Calculated properties

Crystal; Symmetry; Theory; Gap slope with pressure [meV/GPa]; Theoretical gap slope with log volume [eV]; Theoretical least direct gap slope with log volume [eV]; Hydrostatic bulk modulus [GPa]
Ca3GaN3; P63/m; DFT (r2SCAN); 22.3; -1.95; -2.34; 87.4